Computed values

Q: What does LAK give for MnCo (No. 123)?
A: The mean density of states in a window of roughly ±0.4 eV centred on EF is 0.590 states/eV per atom, the spin polarisation of the electronic states near the Fermi level is -29.92 % and the maximum site-projected spin moment is 3.932 μ_B.

Task: estimate the PBE+D3(BJ) result for AgBiO2 (No. 99) (pressure: 1.5 GPa).
Answer: atomic volume 15 Å3/atom

Q: What does GGA-PBEsol give for TiMoN2 (No. 187) (same cell size and shape as ZrMoN2)?
A: The mean density of states in a window of roughly ±0.2 eV centred on EF is 0.684 states/eV per atom and the ⟨vF⟩ is 2.262 10⁵ m/s.

Q: What does MS2 give for SnPb4CGe4 (No. 160)?
A: The formation enthalpy is 0.6 eV/atom.